[TASK] Fe substituting for In near the a-HfO2/a-In2O3 interface, 3.0 Å deep in a-In2O3, measured from interface 1 (remark: one site in one model; a metastable level in HSE06; the glass itself may hold the carrier; includes a wider rearrangement of the stack; involves a charge at which the stack's own anions bond to each other): transition level above valence band of amorphous In2O3 (+2/+1) = 1.03 eV